When [WCl<sub>2</sub>(OH)<sub>4</sub>]2− in water (octahedral, spin multiplicity 3) is calculated with B3LYP-D4/C-PCM with 12 explicit outer waters, the mean length of the W–Cl bonds is 2.471 Å, the average W–OH bond length is 2.029 Å, the number of H-bonds donated to outer-shell waters is 3 and the number of H-bonds accepted by the solute from the outer waters is 9.
We ran B3LYP-D4/C-PCM with 12 explicit outer waters on WOCl<sub>2</sub>(OH)<sub>2</sub>(H<sub>2</sub>O)⁻ (aq) (doublet state, octahedral geometry) and found that its mean length of the W–Cl bonds is 2.481 Å, its d<sub>avg</sub>(W=O) is 1.723 Å, its average W–OH bond length is 1.966 Å, its average W–OH₂ bond length is 2.346 Å, its number of H-bonds donated to outer-shell waters is 4 and its number of H-bonds accepted by the solute from the outer waters is 5.